formula & symmetry & case & method & remark & result \\
\hline
perovskite SrZrO$_{3}$ with 4 Zr replaced by Hf in a supercell of 8 formula units & - & single quasirandom supercell with P$\bar{1}$ symmetry at zero stress & LDA & not checked against measurements & theoretical E$_{gap}$ 3.93 eV \\
reaction MoO(acac)2* → MoO(acac)* + acac* on Mo(111) & - & acac: acetylacetonate & harmonic transition-state theory on r²SCAN+rVV10//rev-vdW-DF2 & the same calculation in rev-vdW-DF2 missed its lab check on barriers; the saddle has no imaginary mode on a rigid slab; the barrier may be far too high, as the path may not begin at the reactant's lowest pose; DFT didn't follow the whole path & decadic logarithm of the forward rate coefficient in s⁻¹ at 200 °C 9.6; decadic logarithm of the forward rate coefficient in s⁻¹ at 300 °C 10.0; decadic logarithm of the forward rate coefficient in s⁻¹ at 400 °C 10.3; base-10 logarithm of the per-site reverse rate constant in s⁻¹ at 300 °C and unit coverages 5.5 \\
CdTe & F$\bar{4}$3m & Al on Cd's site at the Cd core of the 30° Shockley partial, Burgers vector 1/6⟨112⟩, line along ⟨110⟩, glide plane (111), core structure: glide set, unreconstructed, one defect per 18.5 Å of line & r²SCAN & - & d$_{min}$(Al–X) in bulk, X = any neighboring atom, charge state +1 2.66 Å; Löwdin charge of Al in the bulk, charge state +1 0.26 e \\
fluorinated α-Al$_{2}$O$_{3}$ (0001) surface with an F coverage of 10.2 nm⁻² & - & ligand transfer F* + Al(C2H5)3 → C2H5* + AlF(C2H5)2, which hands C2H5 to a top Al atom (originally bonded to 2 O and 2 F), periodic surface cell, 1.37 nm² in area & r²SCAN+rVV10 & the starting site has a lower form & zero-point vibrational energy correction to the barrier from the adsorbed state -0.03 eV; ZPE correction to the transition-state energy (vs. separated reactants) 0.04 eV; ZPE contribution to the adsorption energy of the unreacted adsorbed state 0.08 eV; zero-point energy correction to the reaction energy, from separated reactants to separated products 0.02 eV \\